{"compound": "Mo₄P₃", "space_group": "Pnma, orthorhombic", "method": "r2SCAN+rVV10//rev-vdW-DF2", "remark": "not checked against measurements", "harmonic free energy of formation at 200 °C (from solid Mo and black phosphorus) [eV/atom]": -0.589, "harmonic free energy of formation at 300 °C (from solid Mo and black phosphorus) [eV/atom]": -0.587, "harmonic free energy of formation at 400 °C (from solid Mo and black phosphorus) [eV/atom]": -0.584}
{"compound": "N on O's site in amorphous In-Ga oxide (In:Ga = 3:1)", "system": "at an O site originally bonded to Ga at 1.84 Å, Ga at 1.88 Å, In at 2.18 Å", "method": "HISS", "remark": "a learned potential made the glass; not checked against measurements, and a related check on crystals missed; one site in one model", "transition level below conduction band (+1/-1) [eV]": 0.92, "transition level above valence band (+1/-1) [eV]": 2.29}
{"compound": "gas-phase dissociation Ta(NtBu)Cl3⁻ → TaCl3⁻ + NtBu", "method": "ωB97M-V//ωB97X-D3(BJ)", "remark": "not checked against measurements; a ground state's spin is unsure", "dissociation energy at 0 K [eV]": 6.04}
{"compound": "the gas-phase dissociative electron attachment e⁻ + MoF6 → MoF5⁻ + F", "method": "PBE0-D3(BJ)//ωB97X-D3(BJ)", "remark": "not checked against measurements", "thermochemical threshold energy at 0 K [eV]": 0.43}
{"compound": "gaseous GeMe3(SiMe3)⁺", "system": "doublet, cation of: trimethyl(trimethylsilyl)germane", "method": "ωB97X-D3(BJ)", "Hirshfeld charge on the Ge atom [e]": 0.45, "Hirshfeld charge on each methyl ligand [e]": 0.02, "Hirshfeld charge on the trimethylsilyl ligand [e]": 0.49, "Hirshfeld spin population on the Ge atom": 0.34, "Hirshfeld spin population on each methyl ligand": 0.06, "Hirshfeld spin population on the trimethylsilyl ligand": 0.49}
{"compound": "an isolated pair of neutral Cl and Ir atoms", "system": "lowest electronic state found, relative to the separate atoms", "method": "scalar-relativistic Hartree-Fock", "remark": "not checked against measurements", "interaction energy (0.3 Å apart) [eV]": 7621.8, "interaction energy (0.35 Å apart) [eV]": 5109.7, "interaction energy (0.4 Å apart) [eV]": 3536.9, "interaction energy (0.45 Å apart) [eV]": 2494.6, "interaction energy (0.5 Å apart) [eV]": 1797.0, "interaction energy (0.6 Å apart) [eV]": 996.9}
{"compound": "LaCu₄P₃", "space_group": "P4/nmm, tetragonal", "system": "geometry optimized at the r²SCAN level", "method": "r2SCAN", "mean Fermi velocity [×10⁵ m/s]": 6.12}
{"compound": "Co", "space_group": "P63/mmc", "system": "O migration by the interstitial mechanism, ferromagnetic", "method": "r2SCAN on rescaled RPBE geometries", "remark": "the same calculation in RPBE missed its lab check on diffusivities; this functional tends to overestimate metals' moments", "migration barrier for diffusion in three dimensions (without zero-point energy) [eV]": 0.93, "migration barrier for diffusion in three dimensions (with zero-point energy from RPBE) [eV]": 0.92}
{"compound": "ferroelectric orthorhombic HfO₂", "system": "Fe interstitial defect, in the energetically most favorable arrangement on its migration route", "method": "PBEsol", "remark": "not checked against measurements", "relaxation volume (charge 0) [Å³]": 9.4}
{"compound": "amorphous oxide of Ga and Zn in the atomic ratio 1:5", "system": "Zn atom (neighbours O at 1.96, 2.02 and 2.15 Å; H at 1.62 Å; nearest metal Zn at 2.81 Å; 1.62 Å from the defect) at interstitial H (charge -1; as H on metal; nearest metals Zn at 1.6 Å, Zn at 1.7 Å, Zn at 2.2 Å, Zn at 2.8 Å and Zn at 3.2 Å)", "method": "LAK on r2SCAN geometries", "remark": "such values missed their lab check; a learned potential made the glass; usually not the lowest form at this charge; includes a lasting rearrangement of the glass", "quadrupole coupling C_Q of ⁶⁷Zn [MHz]": -20.7, "field-gradient asymmetry η": 0.66}
{"compound": "the gas-phase ion-pair formation e⁻ + CaF2 → CaF⁺ + F⁻ + e⁻", "method": "B2GP-PLYP-D3(BJ)//ωB97X-D3(BJ)", "remark": "not checked against measurements", "thermochemical threshold energy at 0 K [eV]": 8.45}
{"compound": "an isolated pair of neutral Mn and Co atoms", "system": "lowest electronic state found, relative to the separate atoms", "method": "scalar-relativistic ωB97M-V", "remark": "not checked against measurements", "interaction energy (0.25 Å apart) [eV]": 7364.6, "interaction energy (0.3 Å apart) [eV]": 4735.5, "interaction energy (0.35 Å apart) [eV]": 3216.2, "interaction energy (0.4 Å apart) [eV]": 2282.8, "interaction energy (0.45 Å apart) [eV]": 1599.4, "interaction energy (0.5 Å apart) [eV]": 1112.2}
{"compound": "gaseous Co(OAc)⁺", "system": "quartet, cation of: (acetato)cobalt", "method": "ωB97X-D3(BJ)", "Co-O distance (center to ligand) [Å]": 1.921, "O-Co-O angle [degrees]": 68}
{"compound": "splitting of adsorbed SiClN(C(CH₃)(NCH₃))(CH₃) into surface-bound SiCl and N,N'-dimethylacetamidinate fragments on the CoSi(100) face terminated by both cobalt and silicon", "system": "Me-amd: N,N'-dimethylacetamidinate", "method": "harmonic transition-state theory on optB88-vdW//rev-vdW-DF2", "remark": "the same calculation in rev-vdW-DF2 missed its lab check on barriers", "log10 of the forward rate constant in s⁻¹ (200 °C)": 12.6, "log10 of the forward rate constant in s⁻¹ (300 °C)": 12.6, "log10 of the forward rate constant in s⁻¹ (400 °C)": 12.6, "log10 of the backward rate constant in s⁻¹ (300 °C, per site at unit coverages)": 8.8}
{"compound": "otherwise H-covered Si(110)", "system": "reaction Br* + H* → HBr(g) (recombinative desorption) at two bonded surface atoms (Si-Br and Ge-H), 1.25 nm² cell", "method": "HSE06-D3(BJ)//r2SCAN+rVV10", "remark": "r2SCAN+rVV10 missed its lab check on barriers", "activation barrier [eV]": 2.38, "reverse barrier (from the adsorbed products) [eV]": 0.01, "overall barrier (largest rise from any state to a later one, desorption included) [eV]": 2.77}
{"compound": "AlN(0001), with NH2 on three in four of the top Al atoms and NH3 on the rest, carrying the product of N-H* + RuO4 → N-RuO3(OH)*", "system": "reaction RuO3(OH)* + H2 → RuHO2(OH)2*, 1.00 nm² slab cell, gas phase at 10 Pa", "method": "transition-state theory on rev-vdW-DF2//r2SCAN+rVV10", "remark": "not checked against measurements; other bonds change too; the polar slab has an unscreened field; the product can fall back, so it assumes a further step that takes 1 s; the reference surface relaxed to a lower form; the surface rearranged as it relaxed; with estimated vibrations", "log10 of the net rate per site in s⁻¹, ignoring competing reactions (150 °C)": -20.8, "log10 of the net rate per site in s⁻¹, ignoring competing reactions (250 °C)": -17.9, "log10 of the net rate per site in s⁻¹, ignoring competing reactions (350 °C)": -16.7, "log10 of the net rate per site in s⁻¹, ignoring competing reactions (450 °C)": -15.8}
{"compound": "Cp adsorbed on W(110)", "method": "optB88-vdW//rev-vdW-DF2", "remark": "the same calculation in rev-vdW-DF2 missed its lab check", "formation energy (against CH4(g) and H2(g)) [eV]": 3.70}
{"compound": "TiO₂/SnO₂ superlattice (rutile phase, (001) stacking)", "system": "5 and 1 cation planes in turn, stress-free, space group Cmcm, the ideal rutile cell's axes a ≤ b", "method": "PBEsol", "remark": "the same calculation in PBEsol on the r2SCAN+rVV10 structure missed its lab check; the rutile cell can't hold a distortion that may lower it", "optical permittivity along a": 6.54, "optical permittivity along b": 6.54, "optical permittivity along c": 7.74}
{"compound": "Ce-doped polar orthorhombic Hf₀.₅Zr₀.₅O₂ (Pca2₁) with Ce on 12.5% of cation sites", "system": "zero external stress, single Hf₁₄Zr₁₄Ce₄O₆₄ SQS cell, concerted ferroelectric switching via tetragonal geometry", "method": "r2SCAN", "remark": "the same calculation in r2SCAN+rVV10 missed its lab check; real films switch at far lower fields", "intrinsic coercive field from the path's steepest slope (forward) [MV/cm]": 12.0, "intrinsic coercive field from the path's steepest slope (backward) [MV/cm]": 11.6}
{"compound": "reaction Ir(MeCp)* + O* → Ir* + cyclo[C(CH3)(O)CHCHCHCH]* on Ir(211)", "method": "rev-vdW-DF2", "remark": "this method missed its lab check; the saddle is only one stage's, and another may be higher; the barrier may be too low, as DFT didn't follow the whole path; DFT didn't follow the whole path", "activation barrier from the separately adsorbed reactants [eV]": 3.28}
{"compound": "cluster of 4 Al atoms on a WS₂ monolayer", "system": "without surface reaction", "method": "r2SCAN+rVV10", "remark": "this method missed its lab check", "energy of the heaped or upright form less the flat-lying form [eV]": 0.60}
{"compound": "two-atom system of uncharged Ca and Lu in free space", "system": "lowest electronic state found, relative to the separated-atom limit", "method": "scalar-relativistic ωB97M-V", "remark": "not checked against measurements", "interaction energy (0.7 Å apart) [eV]": 591.1, "interaction energy (0.8 Å apart) [eV]": 356.4, "interaction energy (0.9 Å apart) [eV]": 220.6, "interaction energy (1 Å apart) [eV]": 141.1, "interaction energy (1.1 Å apart) [eV]": 92.64, "interaction energy (1.2 Å apart) [eV]": 62.43}
{"compound": "Al₂O₃/Si(001)", "system": "Al atom (bonded to 5 O at 1.76 to 1.97 Å; 1.9 Å from the defect's centre; 2.1 Å into the amorphous Al2O3 from the interface) at an O vacancy (charge 0; 0.2 Å into the amorphous Al2O3 from the interface) in a stack", "method": "HSE06 ΔSCF", "remark": "atoms' shifts narrowly missed their lab check; one small model of the interface; includes a wider rearrangement of the stack; the frozen core made Al's shifts 12% off in test molecules", "core-level Al 2p binding-energy shift (relative to the same atom without the defect) [eV]": -0.10}
{"compound": "cluster of 2 Ni atoms on freestanding single-layer MoS₂ with one S vacancy per 16 top-layer S sites", "system": "lowest total energy among the structures sampled, no cluster-surface reaction", "method": "rev-vdW-DF2", "remark": "the same calculation in r2SCAN+rVV10 missed its lab check", "energy per atom relative to the bulk metal [eV]": 1.03}